DFT results

* Ti2N2S (P-3m1): r²SCAN density of states within about 0.2 eV of the Fermi energy 0.033 states/eV per atom, polycrystalline shear modulus in the Voigt-Reuss-Hill approximation 86.49 GPa, isotropic Young's modulus in the Voigt–Reuss–Hill (VRH) scheme 223.8 GPa, elastic modulus C11 297.6 GPa, elastic modulus C12 145.9 GPa, elastic modulus C13 111.9 GPa
* CaSnSe2 (P4/mmm): DFT-LDA volume per atom 25.1 A^3/atom
* ScZrRuCo (F-43m): r²SCAN (remark: doubtful: a missing or small moment may come from starting with too little spin, or none) density 7.602 g/cm^3, average nearest-neighbor distance 2.759 Å, lattice parameter a 6.372 Å, ⟨dNN⟩ (Co site, 8-fold coordination) 2.759 Å
* AuAsO2 (P21/m), -1.6% biaxial strain in the (001) plane: r²SCAN (remark: doubtful: this method may have relaxed the cell to another structure than the given one) lowest zone-center optical phonon frequency (negative if imaginary) 63.27 1/cm, average ε∞ 6.328